Calculated properties

formula, case, functional, remark, "binding energy of occupied level 9 counted down from the HOMO, degenerate levels counted once [eV]", "binding energy of occupied level 10 counted down from the HOMO, degenerate levels counted once [eV]", "binding energy of occupied level 11 counted down from the HOMO, degenerate levels counted once [eV]"
gaseous SiHBrI2, name: bromodiiodosilane, G0W0@ωB97X-D3(BJ)//ωB97X-D3(BJ), not checked against measurements, 21.4, 22.2, 24.8